- cubic ordered Zn0.5Cd0.5In2O4 in F-43m: PBEsol+D3(BJ) calculated widest gap near the Fermi level 1.068 eV, calculated gap between filled and empty levels 1.068 eV
- orthorhombic MgCuP in Pnma, (100) surface, 6.5 Å film: PBEsol surface energy 1.03 J/m²
- orthorhombic VGeSn in Fdd2, (010) surface, 11.2 Å film: PBEsol surface energy 1.12 J/m²
- orthorhombic RhPtO4 in Cmmm, Bi_Rh defect, 1 in 4: PBEsol (remark: doubtful) substitution energy 0.28 eV
- monoclinic ordered Hf0.5Ti0.5O2 in P2/c: r2SCAN calculated band gap 3.31 eV [observed: Hf0.5Ti0.5O2 (orthorhombic, Pbcn): optical gap 3.42 eV (film, as deposited, indirect allowed transition, XPS Hf:Ti 0.48:0.52, optical absorption)]
- rock-salt LaP in Fm-3m, (001) surface, 15.1 Å film: PBE work function 3.72 eV
- triclinic ordered Li2Si1.5Ge0.5O5 in P1: LDA volume 11.3 Å³ per atom
- rhombohedral titanium(III) bromide (TiBr3) in R-3: PBE+D3(BJ) density of states within about 0.4 eV of the Fermi level 0.669 states/eV per atom, spin polarisation near the Fermi level 95.26 %, largest spin moment on one atom 0.809 μB
- In3NP2 in P3m1, (11-20) surface, 3.9 Å film: PBEsol electron affinity 3.85 eV
- orthorhombic Ni2InSb in Pmn2_1: MACE-MPA-0 (machine-learned potential) volume 16.8 Å³ per atom
- monoclinic ZrPtS2Se2 in Pm: PET-OMAD-S+D3(BJ) (machine-learned potential) shear modulus (Hill average) 28.18 GPa, Young's modulus (Hill average) 71.76 GPa, Poisson's ratio (Hill average) 0.273
- monoclinic ordered NbPSe0.75S0.25 in C2: r2SCAN density of states within about 0.4 eV of the Fermi level 0.446 states/eV per atom